Task: estimate the r2SCAN+rVV10 result for a single nickel adatom at the B-type step edge, with its triangular microfacet, on copper (111).
Answer: first-neighbour Cu distance at the step foot 2.34 Å, net Bader charge at the bottom of the step 0.05 e and magnitude of the Hirshfeld spin moment at the step's foot 0.96 μB